Calculated properties

[harmonic transition-state theory on RPBE//rev-vdW-DF2] the reaction cyclo[CH(SiCl2)CHCHCHCH]* → cyclo[CH(SiCl)CHCHCHCH]* + Cl* on Co/Si-terminated CoSi(100): log10 of the forward rate constant in s⁻¹ (200 °C) = 7.9, log10 of the forward rate constant in s⁻¹ (300 °C) = 8.6, log10 of the forward rate constant in s⁻¹ (400 °C) = 9.1, log10 of the backward rate constant in s⁻¹ (300 °C, per site at unit coverages) = 8.6